## Ba3InSr3Zn2 in P-62m
r2SCAN results
d_NN(Sr–Zn): 3.25 Å
d_NN(Ba–In): 3.59 Å

## MnPd6V in P4/mmm
r2SCAN results
nearest-neighbour Pd–Pd distance: 2.72 Å
d_NN(V–Pd): 2.72 Å
d_NN(Mn–Pd): 2.75 Å